Simulation summary

r2SCAN predicts that the (111) surface plane of Zr$_3$Al in Pm-3n, No. 223 has a work function Φ of 3.6 eV.

r2SCAN predicts that the (001) surface plane of HfPt$_2$ in I4/mmm, No. 139 has a work function Φ of 4.8 eV.

r2SCAN predicts that the (100) surface plane of HfZr$_2$Ge in P4$_2$/n, No. 86 has a work function Φ of 3.6 eV.

r2SCAN+rVV10 gives the (201) surface plane of CuH$_2$S$_4$ in C2/m, No. 12 a work function Φ of 5.2 eV.

r2SCAN gives the (100) surface plane of RaPdSi in P2$_1$3, No. 198 a work function Φ of 2.8 eV.

r2SCAN gives the (110) surface plane of Sc$_2$B$_3$C in Imm2, No. 44 a work function Φ of 3.7 eV.

r2SCAN gives the (20-23) surface of α-MnAs in P63/mmc a work function Φ of 4.4 eV.

r2SCAN predicts that the (011) surface of CoAlSi in Pnma (no spin) has a work function Φ of 4.7 eV.